At the r²SCAN+rVV10 level, Fm-3m NbN(100) on Fm-3m KCl(100) shows a minimum distance across the interface d_min of 3.03 angstrom and an interface dipole barrier of 1.53 eV.

According to r²SCAN+rVV10, the monoclinic Ni3Sn4 (100)/orthorhombic InOF (100) interface has a minimum distance across the interface d_min of 1.88 angstrom and an interface dipole barrier of -2.09 eV.

According to r²SCAN+rVV10, the cubic CoSi2 (111)/rhombohedral BaTiF6 (11-20) interface has a minimum distance across the interface d_min of 1.84 angstrom and an interface dipole barrier of 0.467 eV.

According to r²SCAN+rVV10, the Heusler Co2MnSn (100)/cubic CaS (100) interface has a minimum distance across the interface d_min of 2.58 angstrom and an interface dipole barrier of 1.79 eV.

At the r²SCAN+rVV10 level, P63/mmc Ti2AlN(0001) on F-43m ZnS(110) shows a minimum distance across the interface d_min of 2.42 angstrom and an interface dipole barrier of 0.826 eV.

According to r²SCAN+rVV10, the fcc Cu (111)/cubic NaBr (100) interface, lattice match 2 has a minimum distance across the interface d_min of 2.81 angstrom and an interface dipole barrier of 1.21 eV.

According to r²SCAN+rVV10, the TiSi2 (021) [Cmcm]/rock-salt MgO (100) interface has a minimum distance across the interface d_min of 1.82 angstrom and an interface dipole barrier of 2.07 eV.

According to r²SCAN+rVV10, the rhombohedral Zr3O (11-23)/orthorhombic NiSi (111) interface has a minimum distance across the interface d_min of 1.95 angstrom.